When Tl$_2$SiF$_6$ (space group #225) (using the Cs$_2$SiF$_6$ cell parameters) is calculated with HSE, the average nearest-neighbor distance is 2.042 Å and the mean Tl-site bond distance (CN = 12) is 3.226 Å.
When TiGeO4 (space group I-4m2) (+2.4% biaxial strain in the (001) plane) is calculated with GGA-PBEsol, the lowest zone-center optical phonon frequency (negative if imaginary) is 168.5 cm⁻¹, the average lattice thermal conductivity at 300 K is 16.74 W/(m K) and the κ$_L$ along the c axis at 300 K is 14.48 W/(m K).
When ordered MgSn$_{0.75}$Ge$_{0.25}$N$_2$ (space group #1) is calculated with GGA-PBEsol (remark: doubtful: two programs disagree under PBEsol), the formation energy per atom is -0.49 eV atom⁻¹.
We ran BLYP on Sr$_2$CaSnTe$_2$Se$_2$ (space group #10) (shear strain of +3.6% between the [001] and [010] directions) and found that its calculated band-gap energy is 1.78 eV.